Computed values

Within DFT (LDA), Mg4SSeTe2 (R3m) is found to have a mean electron effective mass of 0.20 electron masses. Ge2S3Se (Pm) (+1% biaxial strain in the (100) plane) was studied in DFT-HSE06, where its calculated band gap equals 0.88 eV. Within PET-OMAD-S (machine-learned potential), YZrSb2 (R-3m) is found to have a lowest optical phonon at the zone centre (negative if imaginary) of 131.3 cm⁻¹. Pb2CdSnTe4 (P4mm) (-0.8% biaxial strain in the (110) plane) was studied in DFT-PBEsol, where its density of states within about 0.2 eV of the Fermi level equals 0.132 states/eV per atom, its energy relative to the unstrained cell equals 1.646 meV/atom and its mean in-plane stress, positive in tension equals -1.074 GPa. Within BEEF-vdW, barium zinc tungstate (Fm-3m) is found to have a calculated band gap of 3.05 eV. MgZn3Se4 (P-43m) was studied in HISS+SOC, where its elastic constant C44 equals 36.92 GPa, its Poisson's ratio (Hill average) equals 0.312, its longitudinal speed of sound in a polycrystal equals 4.574 km/s, its transverse speed of sound in a polycrystal equals 2.390 km/s and its elastic Debye temperature equals 277.7 K. In2S2Se (I41md) was studied in DFT-PBEsol, where its bulk modulus equals 18 GPa. Within PET-OMAD-S (machine-learned potential), Zn4SnS3Se2 (Imm2) is found to have a lowest optical phonon at the zone centre (negative if imaginary) of -63.62 cm⁻¹.